With r2SCAN, we obtain for Bi$_4$Ti$_3$O$_{12}$ (space group Cc) a maximum longitudinal piezoelectric stress coefficient of 7.65 C m⁻², a longitudinal piezoelectric d constant maximised over direction of 83.3 pC/N, a max. piezo charge constant d (shear mode) of 178 pC/N, a magnitude of the hydrostatic piezoelectric coefficient d$_h$ of 49.2 pC/N, a max. longitudinal piezo voltage constant g of 64.3 mV m/N and a maximum thickness-mode electromechanical coupling coefficient k_t² of 41.1 %.

Calculations on LiO$_3$ (space group Imm2) with r²SCAN and HSE06 yield a maximum longitudinal piezoelectric stress coefficient of 0.22 C m⁻², a longitudinal piezoelectric d constant maximised over direction of 6.3 pC/N, a max. piezo charge constant d (shear mode) of 15.9 pC/N, a magnitude of the hydrostatic piezoelectric coefficient d$_h$ of 1.0 pC/N, a max. longitudinal piezo voltage constant g of 82.1 mV m/N and a maximum thickness-mode electromechanical coupling coefficient k_t² of 0.6 %.

With r²SCAN+U and HSE06, we obtain for Zn$_2$V$_3$O$_8$ (space group P1) a maximum longitudinal piezoelectric stress coefficient of 2.62 C m⁻², a longitudinal piezoelectric d constant maximised over direction of 11.9 pC/N, a max. piezo charge constant d (shear mode) of 13.3 pC/N, a magnitude of the hydrostatic piezoelectric coefficient d$_h$ of 7.4 pC/N, a max. longitudinal piezo voltage constant g of 32.0 mV m/N and a maximum thickness-mode electromechanical coupling coefficient k_t² of 6.4 %.

With r2SCAN, we obtain for KLaSi(CN$_2$)$_4$ (space group P2$_1$2$_1$2) a maximum longitudinal piezoelectric stress coefficient of 0.04 C m⁻², a longitudinal piezoelectric d constant maximised over direction of 0.4 pC/N, a max. piezo charge constant d (shear mode) of 3.6 pC/N, a magnitude of the hydrostatic piezoelectric coefficient d$_h$ of 0.0 pC/N, a max. longitudinal piezo voltage constant g of 6.5 mV m/N and a maximum thickness-mode electromechanical coupling coefficient k_t² of 0.1 %.

With r2SCAN, we obtain for BaMg$_3$TiN$_4$ (space group Cm) a maximum longitudinal piezoelectric stress coefficient of 0.33 C m⁻², a longitudinal piezoelectric d constant maximised over direction of 2.7 pC/N, a max. piezo charge constant d (shear mode) of 4.2 pC/N, a magnitude of the hydrostatic piezoelectric coefficient d$_h$ of 0.9 pC/N, a max. longitudinal piezo voltage constant g of 19.8 mV m/N and a maximum thickness-mode electromechanical coupling coefficient k_t² of 0.4 %.

Calculations on ZnIn$_2$Te$_2$Se$_2$ (space group C2) with r²SCAN+rVV10 and r²SCAN yield a maximum longitudinal piezoelectric stress coefficient of 0.24 C m⁻², a longitudinal piezoelectric d constant maximised over direction of 5.0 pC/N, a max. piezo charge constant d (shear mode) of 9.4 pC/N, a magnitude of the hydrostatic piezoelectric coefficient d$_h$ of 0.8 pC/N, a max. longitudinal piezo voltage constant g of 48.5 mV m/N and a maximum thickness-mode electromechanical coupling coefficient k_t² of 0.8 %.

With r2SCAN, we obtain for MgZnO$_2$ (space group P3m1) a maximum longitudinal piezoelectric stress coefficient of 1.51 C m⁻², a longitudinal piezoelectric d constant maximised over direction of 16.4 pC/N, a max. piezo charge constant d (shear mode) of 20.2 pC/N, a magnitude of the hydrostatic piezoelectric coefficient d$_h$ of 2.3 pC/N, a max. longitudinal piezo voltage constant g of 164 mV m/N and a maximum thickness-mode electromechanical coupling coefficient k_t² of 15.9 %.

Calculations on Er$_2$Cu$_2$O$_5$ (space group Pna2$_1$) with r²SCAN and HSE06 yield a maximum longitudinal piezoelectric stress coefficient of 0.09 C m⁻², a longitudinal piezoelectric d constant maximised over direction of 0.2 pC/N, a max. piezo charge constant d (shear mode) of 0.5 pC/N, a magnitude of the hydrostatic piezoelectric coefficient d$_h$ of 0.8 pC/N, a max. longitudinal piezo voltage constant g of 2.3 mV m/N and a maximum thickness-mode electromechanical coupling coefficient k_t² of 0.0 %.

With r²SCAN+rVV10 and r²SCAN, we obtain for CuIn$_4$AlSe$_8$ (space group P$\bar{4}$2m) a maximum longitudinal piezoelectric stress coefficient of 0.29 C m⁻², a longitudinal piezoelectric d constant maximised over direction of 5.3 pC/N, a max. piezo charge constant d (shear mode) of 10.0 pC/N, a magnitude of the hydrostatic piezoelectric coefficient d$_h$ of 0.0 pC/N, a max. longitudinal piezo voltage constant g of 52.5 mV m/N and a maximum thickness-mode electromechanical coupling coefficient k_t² of 1.1 %.

With r2SCAN, we obtain for Ag$_3$SiF$_7$ (space group Cm) a maximum longitudinal piezoelectric stress coefficient of 0.74 C m⁻², a max. longitudinal piezo voltage constant g of 512 mV m/N, a maximum thickness-mode electromechanical coupling coefficient k_t² of 11.1 %, a maximum thickness-shear electromechanical coupling coefficient k² of 49.5 %, a largest effective transverse piezoelectric coefficient of a clamped film of 1.50 C m⁻² and an energy-harvesting figure of merit FOM_max of 19.3 GPa.

With r2SCAN, we obtain for MgBeSn$_2$P$_4$ (space group I$\bar{4}$) a maximum longitudinal piezoelectric stress coefficient of 0.04 C m⁻², a longitudinal piezoelectric d constant maximised over direction of 0.5 pC/N, a max. piezo charge constant d (shear mode) of 1.2 pC/N, a magnitude of the hydrostatic piezoelectric coefficient d$_h$ of 0.0 pC/N, a max. longitudinal piezo voltage constant g of 5.0 mV m/N and a maximum thickness-mode electromechanical coupling coefficient k_t² of 0.0 %.

With r²SCAN+rVV10 and r²SCAN, we obtain for Ba$_4$OBr$_6$ (space group P6$_3$mc) a maximum longitudinal piezoelectric stress coefficient of 0.26 C m⁻², a longitudinal piezoelectric d constant maximised over direction of 11.2 pC/N, a max. piezo charge constant d (shear mode) of 12.1 pC/N, a magnitude of the hydrostatic piezoelectric coefficient d$_h$ of 3.0 pC/N, a max. longitudinal piezo voltage constant g of 147 mV m/N and a maximum thickness-mode electromechanical coupling coefficient k_t² of 2.3 %.